DFT results

one Ni adatom on pseudomorphic 2 ML Ni/Cu(100) | transition-state theory on PBEsol (remark: not checked against measurements; the added element's arrangement is assumed; the prefactor is assumed, and may be tenfold off) | rate per path of exchange with a surface atom (25 °C): 0.69 s⁻¹ | rate per path of exchange with a surface atom (100 °C): 250 s⁻¹ | rate per path of exchange with a surface atom (250 °C): 200000 s⁻¹ | rate per path of exchange with a surface atom (400 °C): 8.3e+06 s⁻¹